DFT results

## clean InP(110), F atom (in F5W; bonded to W; F-W 1.90 Å; one of 4 alike) of the adsorbed product of the step WF6 → WF5* + F*, at a coverage of 0.68/nm²
r2SCAN on r2SCAN+rVV10 geometries results
remark: the product may have lower forms; less sure, as electrons probably drifted into a level that the hole pulls down
Bader charge of F (with the core hole, counting its charge): -0.01 e
adsorbate's gain of Bader electrons with the core hole (which overstates the charge transfer): 0.43

## Si(111) slab with every first-layer Si terminated by a single CH3, F atom (bonded to C of the surface) of reacted F2 (split into CH3F (with CH3 from the slab, with no bond to the surface) and F (on Si)), at a coverage of 0.87/nm²
r2SCAN on r2SCAN+rVV10 geometries results
remark: other products may be lower
Bader charge of F (ground state): -0.67 e
Bader charge of F (with the core hole, counting its charge): 0.07 e
adsorbate's gain of Bader electrons with the core hole (which overstates the charge transfer): 0.28

## additional F atom in a-TaC, in one cell, at the highest saddle of the easiest endless path, with nearby atoms Ta 2.13, Ta 2.16, C 2.27, Ta 2.27, C 2.32, Ta 2.34, Ta 2.67 Å away
DFT (r2SCAN) results
remark: a learned potential made the glass
Bader charge of F: -0.84 e
rough partial volume of F: 7.1 Å³
largest displacement of a host atom (one of C): 0.32 Å

## bare Al(111), F atom (bonded to Al of the surface; one of 2 alike) of reacted F2 (split into 2 × F (on Al)), coverage 0.91 per nm²
r2SCAN on r2SCAN+rVV10 geometries results
remark: other products may be lower
Bader charge of F (ground state): -0.88 e
Bader charge of F (with the core hole, counting its charge): -0.08 e
adsorbate's gain of Bader electrons with the core hole (which overstates the charge transfer): 0.20

## m-HfO2, F-Sc pair (F_O–Sc_Hf), charge 0, on the O site with 3 Hf at 2.04 to 2.14 Å, atom: F with 2 Hf at 2.13 to 2.25 Å, 1 Sc at 2.19 Å and 4 O at 2.52 to 2.76 Å, part of the defect
DFT (r2SCAN) results
Bader charge of F (ground state): -0.79 e

## low-cristobalite SiO2 (101) facet carrying trimethylsilyloxy groups at 2.4/nm² and OH at 2.4/nm², F atom (in F3S; bonded to S; F-S 1.73 Å; one of 2 alike) of reacted SF4 (split into CH3F3S (with CH3 from the slab, with no bond to the surface) and F (on Si)), at a coverage of 0.61/nm²
r2SCAN on r2SCAN+rVV10 geometries results
remark: one of several forms of this termination; other products may be lower
Bader charge of F (ground state): -0.67 e
Bader charge of F (with the core hole, counting its charge): 0.03 e
adsorbate's gain of Bader electrons with the core hole (which overstates the charge transfer): 0.21
range of the initial-state F 1s shifts over the like atoms (highest less lowest): 0.08 eV

## amorphous InGaZnO4 with 6.9 OH per nm², F atom (in a molecule with no bond to the surface; bonded to Cl) of intact adsorbed ClF3, coverage 0.86 per nm²
r2SCAN on r2SCAN+rVV10 geometries results
remark: one small patch, and a learned potential made the glass; the surface is metastable, as it has a lower form; at best metastable, as a reacted form is lower; less sure, as electrons probably drifted into a level that the hole pulls down
Bader charge of F (with the core hole, counting its charge): 0.01 e
adsorbate's gain of Bader electrons with the core hole (which overstates the charge transfer): 0.25

## additional F atom in a-Ti42C17N41, in one cell, at the highest saddle of the easiest endless path, with nearby atoms Ti 1.97, Ti 2.23, N 2.37 Å away
DFT (r2SCAN) results
remark: a learned potential made the glass
Bader charge of F: -0.77 e
rough partial volume of F: 16.2 Å³
largest displacement of a host atom (one of N): 1.12 Å

## hydroxylated anatase TiO2(001), with 4.7 terminal OH per nm², F atom (in F2HOTi; bonded to Ti; accepting an H bond from O; one of 2 alike) of the adsorbed product of the step O-TiF3* + H2O → O-TiF2(OH)* + HF (earlier: TiF4 binds at O-H and loses F as HF), coverage 0.78 per nm²
r2SCAN on r2SCAN+rVV10 geometries results
remark: the real surface's full reconstruction is left out; the product may have lower forms
Bader charge of F (ground state): -0.68 e
Bader charge of F (with the core hole, counting its charge): 0.03 e
adsorbate's gain of Bader electrons with the core hole (which overstates the charge transfer): 0.30
range of the initial-state F 1s shifts over the like atoms (highest less lowest): 0.28 eV

## hydroxylated MgO(111) (13.1 bridging OH/nm²), F atom (bonded to 3 Mg of the surface; accepting an H bond from O) of reacted CF2 (split into CHFO (with OH from the slab, with no bond to the surface) and F (on Mg)), at a coverage of 1.09/nm²
r2SCAN on r2SCAN+rVV10 geometries results
remark: other products may be lower
Bader charge of F (ground state): -0.86 e
Bader charge of F (with the core hole, counting its charge): -0.06 e
adsorbate's gain of Bader electrons with the core hole (which overstates the charge transfer): 0.12

## transition state for diffusion of F into the Si-terminated C49-TiSi2(021) surface, axes a < c < b, the most weakly bound atom of an adsorbed layer of 4.9 F atoms/nm² (4 per cell), with the others left on the surface, between its most stable site on the surface and that up to 2.37 Å deep
rev-vdW-DF2 results
remark: the real surface would probably be partly covered by its own adatoms; the saddle leads to a state with a displaced host atom
Bader charge of F: -0.98 e

## orthorhombic Hf0.5Zr0.5O2 capacitor with W(001) electrodes and 6.0 excess oxygen atoms per nm², added F atom (bonded to 2 Zr at 2.05 to 2.13 Å with an angle of 133°; 2.4 Å into the orthorhombic Hf0.5Zr0.5O2 from the electrode's outer plane that the polarization points towards) at F on O's site (2.4 Å into the orthorhombic Hf0.5Zr0.5O2 from the electrode's outer plane that the polarization points towards) in a stack
DFT (r2SCAN) results
remark: one small model of the interface; the stack has a lower, rebuilt form
Bader charge of F (ground state): -0.79 e
gain of electrons on the atom with a core hole (in the bands within about 1 eV of the Fermi level): 0.00